polar Pca2₁ Hf0.5Zr0.5O2 containing Zn on 3.12% of cation sites together with compensating O-site vacancies on 1.56% of O sites, coherently strained (001) film, 0% biaxial, disorder represented by one Zr16Hf15ZnO63 quasirandom cell, single ferroelectric domain, 1-axis long, 3-axis parallel to the fluorite-referenced polarization / GGA-PBEsol (remark: not checked against measurements) / piezoelectric stress coefficient e33: -1.32 C m⁻² / piezoelectric stress coefficient e31: -1.48 C m⁻² / piezoelectric stress coefficient e32: -1.60 C m⁻² / piezoelectric stress coefficient e15: -0.21 C m⁻² / piezoelectric stress coefficient e24: 0.68 C m⁻²